Simulation summary

Task: estimate the DFT-PBEsol result for the (10$\bar{1}$0) face of Rh$_{2}$In$_{2}$Sn (P$\bar{3}$m1) (7.7 Å thick layer).
Answer: E$_{vac}$ − E$_{F}$ 4.5 eV

Task: estimate the TM result for the (010) face of LuYO$_{4}$ (Cm) (7.3 Å thick layer) (remark: doubtful: the run may have ended in a false, metastable or unconverged electronic or spin state).
Answer: EA 2.5 eV

Q: What does DFT-HSE06 give for pyrochlore La$_{2}$Sn$_{2}$O$_{7}$?
A: The calculated width of the largest electronic gap close to E$_{F}$ is 4.424 eV and the calculated E$_{LUMO}$ − E$_{HOMO}$ is 4.424 eV.
As measured, La2Sn2O7 (Fd-3m) has an optical gap of 3.93 eV (cubic, hydrothermal powder, 13 nm crystallites, from absorption edge, UV-vis diffuse reflectance).

Q: What does DFT (LDA) give for Y$_{6}$Ag$_{4}$AlGa (C2/m)?
A: The density of states within about 0.4 eV of the Fermi energy is 0.884 states/eV per atom.